{"formula": "orthorhombic In1 Sc1 Sr2 Te5", "sg": "Cmc2_1, No. 36", "xc": "r2SCAN+rVV10", "electron effective mass [m_0]": 0.40}
{"formula": "orthorhombic Al1 H3 Na1", "sg": "Imm2, No. 44", "xc": "r²SCAN", "electron effective mass [m_0]": 0.58}
{"formula": "BaHfSe3", "sg": "Cmcm", "xc": "r2SCAN+rVV10", "electron effective mass [m_0]": 0.28}
{"formula": "orthorhombic Ca1 Hf1 S3", "sg": "Pnma, No. 62", "xc": "r²SCAN", "electron effective mass [m_0]": 0.57}
{"formula": "monoclinic As1 Ge1 P1", "sg": "C2, No. 5", "xc": "r2SCAN+rVV10", "electron effective mass [m_0]": 0.45}
{"formula": "trigonal As1 Cr1 O6 Pb1", "sg": "P312, No. 149", "xc": "r2SCAN+U", "electron effective mass [m_0]": 5.00}
{"formula": "rhombohedral F3 Mo1 O3 Rb3", "sg": "R3, No. 146", "xc": "r²SCAN", "electron effective mass [m_0]": 4.70}
{"formula": "open-framework Si (Si24)", "sg": "Cmcm", "xc": "r²SCAN", "electron effective mass [m_0]": 0.32, "lab value": "Si (phase not stated): electron mass 0.19 m_e (lowest value of the anisotropic mass)"}
{"formula": "triclinic C16H34Cu2N8O2PtS4", "sg": "P-1, No. 2", "xc": "r2SCAN+rVV10", "electron effective mass [m_0]": 28.00}
{"formula": "monoclinic Cl5 K1 Th1", "sg": "C2/c, No. 15", "xc": "r2SCAN+rVV10", "electron effective mass [m_0]": 16.00}
{"formula": "monoclinic Ce1 Rb3 Te6 Y2", "sg": "C2/m, No. 12", "xc": "r2SCAN+rVV10", "electron effective mass [m_0]": 10.00}
{"formula": "C11H13N3O9Zn", "sg": "P-1", "xc": "r2SCAN+rVV10", "electron effective mass [m_0]": 8.00}
{"formula": "orthorhombic Ba3 Ge2 Mg1", "sg": "Ibam, No. 72", "xc": "r²SCAN", "electron effective mass [m_0]": 0.34}
{"formula": "trigonal Cr2 S3", "sg": "P-31c, No. 163", "xc": "r²SCAN", "electron effective mass [m_0]": 0.80}
{"formula": "monoclinic Na2 Sc2 Te6 Th1", "sg": "C2/m, No. 12", "xc": "r2SCAN+rVV10", "electron effective mass [m_0]": 0.68}
{"formula": "rhombohedral At1 Ca2 K1 O6", "sg": "R3, No. 146", "xc": "r²SCAN", "electron effective mass [m_0]": 1.10}